Calculated properties

Q: What does r2SCAN give for LaScAlN3 (P3m1)?
A: The ΔEf is -1.44 eV/atom.

Task: estimate the SCAN result for a 2D sheet of SnGeBi4Se8 (remark: doubtful).
Answer: E_vac − E_CBM 5.78 eV

Q: What does r2SCAN give for Ca2AlTaO6 (I4/m, #87)?
A: The calculated lowest direct bandgap is 4.657 eV.

Q: What does MACE-MPA-0 (machine-learned potential) give for Mg4ZrSnO8 (F-43m, #216) (remark: without LO-TO splitting)?
A: The highest Γ-point phonon frequency is 716 1/cm.

Q: What does PET-OMat-S (machine-learned potential) give for Mg3Sb2 (P-3m1, #164) (biaxially strained by -0.5% in the (11-20) plane)?
A: The lowest zone-centre optic mode frequency (negative when imaginary) is 72.06 1/cm.

Q: What does PBEsol give for Li2TaNbO6 (R-3, #148)?
A: The directionally averaged hole effective mass (harmonic mean) is 1.687 m_e, the isotropic shear modulus μ (Hill approximation) is 99.42 GPa, the Young's modulus E in the Hill approximation is 243.9 GPa, the C11 is 270.4 GPa and the C12 is 51.78 GPa.

Q: What does PBEsol give for Mo3CrN4 (P-6m2) (P3m1 order with 6% unlike pairs)?
A: The cell volume per atom is 9.3 Å^3/atom.

Task: estimate the PBEsol result for ordered Mg0.375Zn0.625O (P3m1, #156) (P3m1 site ordering, fraction of unlike pairs = 25%).
Answer: cell volume per atom 11.8 Å^3/atom

Task: estimate the PBE0@PBE result for Cd3MgZn2O6 (P31m, #157) (+0.5% [11-20] uniaxial strain).
Answer: calculated electronic band gap 2.47 eV

Task: estimate the GW (G₀W₀@LDA) result for rocksalt MgO.
Answer: calculated lowest direct bandgap 7.510 eV
When MgO (Fm-3m) is measured, the band gap is 7.8 eV (direct).

Task: estimate the PW91+U result for InSbNi2O6 (R3, #146) (biaxially strained by +2% in the (0001) plane).
Answer: net magnetic moment μ 0.00 Bohr magnetons per atom

Task: estimate the PBE result for ordered Sc0.5In0.5N (C2/m, #12).
Answer: calculated lowest direct bandgap 1.466 eV